First-principles data

According to HSE06 on r²SCAN geometries, an In atom (bonded to 5 O; 3.99 Å from the defect) at interstitial H (charge -1; as a hydroxyl; nearest metals Zn at 2.7 Å, In at 2.8 Å, Ga at 2.8 Å, In at 3.0 Å and Zn at 3.1 Å) in low-density amorphous InGaZnO4 (5.24 g/cm³) (remark: such values missed their lab check, which had only other elements; a learned potential made the glass; metals trap two of the electrons, and in HSE06 such forms are almost never as stable as charge +1; includes a lasting rearrangement of the glass; the sign means little, as η is near 1) has a ¹¹⁵In C_Q of -196 MHz.
According to HSE06 on r²SCAN geometries, an In atom (bonded to 5 O at 2.01 to 2.27 Å) in a-In–Ga–Zn–O with cation ratio In:Ga:Zn = 3:1:2 (defect-free, quenched sample 5) (remark: such values missed their lab check, which had only other elements; a learned potential made the glass) has a ¹¹⁵In C_Q of -284 MHz.
At the HSE06 on r²SCAN geometries level, an In atom (bonded to 6 O at 2.14 to 2.25 Å) in In-Ga-O in the amorphous phase (In:Ga at. ratio 3:1) (defect-free, quenched sample 1) (remark: such values missed their lab check, which had only other elements; a learned potential made the glass) shows a ¹¹⁵In C_Q of 177 MHz.
At the r2SCAN level, an In atom (bonded to 6 O at 2.06 to 2.33 Å) (the lower in coupling of 2 such) in amorphous In-Ga-Zn oxide (In:Ga:Zn = 4:1:1) (defect-free, quenched sample 4) (remark: such values missed their lab check, which had only other elements; a learned potential made the glass) shows a ¹¹⁵In C_Q of -243 MHz and an asymmetry parameter η of the electric field gradient tensor of 0.37.
According to HSE06 on r²SCAN geometries, an In atom (bonded to 5 O at 2.05 to 2.44 Å) in am-In2O3 (defect-free, quenched sample 4) (remark: such values missed their lab check, which had only other elements; a learned potential made the glass) has a ¹¹⁵In C_Q of 158 MHz.
At the r²SCAN with semicore states level, an In atom (bonded to 5 O at 2.04 to 2.45 Å) in a-In–Ga–Zn–O with cation ratio In:Ga:Zn = 2:1:1 (defect-free, quenched sample 3) (remark: such values missed their lab check, which had only other elements; a learned potential made the glass; the sign means little, as η is near 1) shows a ¹¹⁵In C_Q of -217 MHz.